{"formula": "intermetallic Ta2Co3", "sg": "#43", "xc": "r2SCAN", "reflectivity (450 nm) [%]": 61, "reflectivity (550 nm) [%]": 62, "reflectivity (633 nm) [%]": 63, "reflectivity (650 nm) [%]": 63}
{"formula": "CGe3Ta5", "sg": "#193", "xc": "r2SCAN", "reflectivity (450 nm) [%]": 48, "reflectivity (550 nm) [%]": 54, "reflectivity (633 nm) [%]": 55, "reflectivity (650 nm) [%]": 57}
{"formula": "intermetallic Y4RuZn3", "sg": "#47", "xc": "r2SCAN", "reflectivity (450 nm) [%]": 49, "reflectivity (550 nm) [%]": 50, "reflectivity (633 nm) [%]": 47, "reflectivity (650 nm) [%]": 46}
{"formula": "SrRh2Si", "sg": "P63/mmc", "xc": "r2SCAN", "reflectivity (450 nm) [%]": 50, "reflectivity (550 nm) [%]": 60, "reflectivity (633 nm) [%]": 59, "reflectivity (650 nm) [%]": 59}